{"compound": "bct Pa(101)/monoclinic As2Te3(100)", "method": "r2SCAN+rVV10 with HSE06 band edges", "remark": "this method failed a lab check: a barrier's change between two metals on one substrate", "electron barrier [eV]": 0.09, "hole barrier [eV]": 0.57}
{"compound": "Na2O(111)/Al3Sc(111) interface", "method": "r2SCAN+rVV10 with HSE06 band edges", "electron barrier [eV]": 1.84}